Simulation summary

Compound & Case & Functional & Remark & Result \\
\hline
InGaZnO$_{4}$ in the amorphous state & H atom (neighbours Zn at 1.63 Å (which has 3 O), In at 2.09 Å (5 O), In at 2.44 Å (5 O); nearest O at 2.63 and 2.75 Å) at an O vacancy holding one H (charge +1; as H on metal; the missing O was bonded to 3 In and 1 Zn; nearest metals Zn at 1.8 Å, In at 2.2 Å, In at 2.3 Å, In at 2.5 Å and Zn at 3.0 Å) & r2SCAN & such values missed their lab check, which had only other elements; a learned potential made the glass & ²H quadrupole coupling C_Q (eQV_zz/h) 0.053 MHz; EFG tensor asymmetry 0.43 \\
dissociative attachment of a free electron to SbI$_{3}$ (gas phase, products SbI$_{2}$⁻ and I) & - & ωB97M-V//ωB97X-D3(BJ) & not checked against measurements; a ground state's spin is unsure & 0 K thermochemical threshold energy -0.20 eV \\
gaseous TiI3 & name: titanium triiodide & ωB97M-V//ωB97X-D3(BJ) & - & change in cation energy upon geometry optimization from the neutral structure -0.16 eV; change in anion energy upon geometry optimization from the neutral structure -0.49 eV \\
iridium in place of an tantalum atom in amorphous Ta$_{50}$N$_{32}$O$_{18}$ & mean over sites & PBEsol on r²SCAN geometries & not checked against measurements; a learned potential made the glass & formation energy of the substitutional atom, bulk Ir and Ta references 1.53 eV \\
gaseous InOBr⁻ & doublet, anion of: bromooxoindium & ωB97X-D3(BJ) & - & Hirshfeld charge of the indium atom 0.10 e; Hirshfeld charge of the oxygen atom -0.61 e; Hirshfeld charge of the bromine atom -0.49 e; In Hirshfeld spin population 0.37; O Hirshfeld spin population 0.54; Br Hirshfeld spin population 0.09 \\
dangling bond of Si3≡Si• type near the Si(001)/HfO$_{2}$ interface & 0.6 Å into the Si from interface 1, the upper (001) face of Si against HfO2, total charge 0, reaction: among the atoms of Si• + HF, a step that breaks Si-Si, Hf-F and O-H and forms Si-F, Si-H and O-Hf & RPBE & one path at one site in one model; a more direct path may be much lower; an end point may not be fully relaxed; more than one step, with one saddle converged; not checked against measurements & E$_{TS}$ relative to neutral DB + HF(g) 1.13 eV \\
Hf$_{2}$Si$_{2}$O$_{5}$N$_{2}$ in the amorphous state & reaction Si-O + H2O → Si-OH + H-O of one molecule with one Si-O bond, at one 1.7 Å bond picked as typical, with the attacked Si bonded to 3 O and 1 N, and the leaving O to 2 Si and 1 Hf at angles of 121° and 127° to the bond & r²SCAN on r²SCAN+rVV10 geometries & the same calculation in r2SCAN+rVV10 missed its lab check on reaction energies; a learned potential made the glass; other bonds change too; the search is unsure in glasses with a metal & energy of reaction from the separated gas molecule and glass, negative when energetically favored 0.83 eV \\
Si-site-doped SiGe (F-43m) with 3.7×10²⁰ Bi atoms per cm³ (1.56% of that sublattice) & ordered alloy, periodic array of neutral dopants, at the undoped r2SCAN lattice, site symmetry -43m & r2SCAN & not checked against measurements & mean NN distance d$_{NN}$ of Bi 2.675 Å; Bi displacement from the substitutional site 0.00 Å; ⟨d$_{NN}$⟩ of the replaced atom in the pure host 2.402 Å \\